Simulation summary

* α-In2Se3-type monolayer of In2Se2Te (Se-In-Te-In-Se from the bottom), single-domain polarization reversal in a frozen cell, starting from fourfold metal below, sixfold above, reaction coordinate s = path length in all-atom coordinates: r²SCAN+rVV10 (remark: not checked against measurements) E(s) − E(0) at s = 0.29 Å 1.9 meV per 5-atom cell, E(s) − E(0) at s = 0.57 Å 6.0 meV per 5-atom cell, E(s) − E(0) at s = 0.87 Å 9.6 meV per 5-atom cell, E(s) − E(0) at s = 1.12 Å 10.4 meV per 5-atom cell, E(s) − E(0) at s = 1.46 Å 5.1 meV per 5-atom cell, E(s) − E(0) at s = 1.76 Å -7.7 meV per 5-atom cell